First-principles data

1. stage-1 rubidium graphite: HSE06 hybrid DFT E_f 0.0 eV atom⁻¹; vs measured: formation enthalpy -11.6 kcal/mol (298 K)
2. NaIn(TeO3)2 [Pbca]: r2SCAN meta-GGA E_f -1.5 eV atom⁻¹
3. LuPd3 [Pm-3m]: DFT (PBEsol) E_f -0.9 eV atom⁻¹
4. caesium metavanadate [Pbcm]: vdW-DF3-opt2 E_f -2.5 eV atom⁻¹